DFT results

* (110)-oriented orthorhombic In1 Zn1 Zr2 surface (space group Pmmm, No. 47), 5.0 Å thick film: vdW-DF2 work function 4.63 eV
* (100)-oriented tetragonal Ba8 Ca1 surface (space group I4/mmm, No. 139), 6.4 Å thick film: DFT-PBEsol work function 2.45 eV
* SnTiNb2S8 (space group Cm), sheet, 1 layer: HSE12 work function 5.99 eV
* Ni3Cu5In4 (space group P-3m1), (10-10) surface, 7.4 Å film: DFT-HSE06 work function 4.35 eV
* (112̄0)-oriented rhombohedral Ba2 Ga1 Pt1 surface (space group R3m, No. 160), 4.5 Å thick film: DFT-HSE06 work function 2.38 eV
* (311)-oriented fluorite-type PtIn₂ surface, 7.7 Å thick film: N12 work function 4.01 eV
* (111)-oriented L12 Ni₃Ge surface, 8.1 Å thick film: DFT (LDA) (remark: doubtful) work function 5.23 eV
* Ag3 Pt1, slab cut parallel to the (010) plane, ~8 Å slab cut parallel to the {110} planes of the cubic parent structure: HISS work function 4.43 eV
* YAu2 (space group I4/mmm), (001) surface, 17.9 Å film: DFT-HSE06 work function 4.65 eV
* (101)-oriented tetragonal Co5 Fe1 surface (space group P4/mmm, No. 123), 14.3 Å thick film: HSE12 (remark: doubtful: the run may have ended in a false, metastable or unconverged electronic or spin state) work function 4.42 eV
* NbNi2Al5 (space group I4/mmm), (100) surface, 9.8 Å film: HISS work function 4.55 eV
* Zr2C (space group R-3m), (11-20) surface, 8.3 Å film: DFT-r2SCAN work function 3.01 eV
* tetragonal Te2 Ti3 (space group I4/mmm, No. 139), ultrathin sheet, thickness 1 layer: r2SCAN+rVV10 work function 4.19 eV
* (100)-oriented monoclinic Mo1 Nb6 surface (space group C2/m, No. 12), 15.3 Å thick film: r2SCAN+SOC work function 3.92 eV
* (100)-oriented orthorhombic Ag1 Ba1 Si1 surface (space group Immm, No. 71), 6.7 Å thick film: DFT-PBEsol work function 3.31 eV
* Ir1 Nb1, slab cut parallel to the (101) plane, thickness ~9 Å, V replacing the outermost Nb atoms: MGGAC (remark: doubtful) work function 4.59 eV